First-principles data

At the HISS+SOC level, BaRh2GeAs (space group I4mm) (+1.5% biaxial strain in the (001) plane) shows a volume of 21.5 Å³/atom. According to r²SCAN, Cd1 Sn1 Te2 (space group #156) (under biaxial strain of +3% in the (0001) plane, other dimensions fixed) has a calculated smallest direct gap of 0.334 eV. According to r²SCAN, Cd1 Mg1 S1 Se1 (space group #8) has a mean distance from the Mg site to its 4 nearest neighbours of 2.515 Å. At the rVV10 level, BeZnI3Br (space group P1) shows a formation energy of -0.93 eV/atom. According to GGA-PBEsol, Al2 Co1 Ni3 (space group #10) has a net magnetic moment of 0.27 μB/atom. According to LDA, In1 S1 (space group #166) ((0001) plane strained biaxially by -3%) has an energy relative to the unstrained cell of 14.22 meV/atom and a mean in-plane stress, positive in tension of -3.171 GPa. At the GGA-PBEsol level, ScMnPb (space group P63/mmc) (remark: without LO-TO splitting) shows a highest zone-center phonon frequency of 225 cm-1. According to PET-OMat-S (machine-learned potential), Ga2 Mg1 S2 Se1 Te1 (space group #1) has a formation energy of -0.75 eV/atom. At the LDA level, Ag1 N1 O3 (space group #161) shows a calculated smallest direct gap of 1.628 eV. At the PBEsol+D3(BJ) level, AsP7 (space group P1) shows a calculated band gap of 0.00 eV. According to HSE, As4 Ca1 P2 Sr5 (space group #38) has a volume of 29.3 Å³/atom. At the r²SCAN level, TaW4N5 (space group Amm2) shows a volume of 10.3 Å³/atom.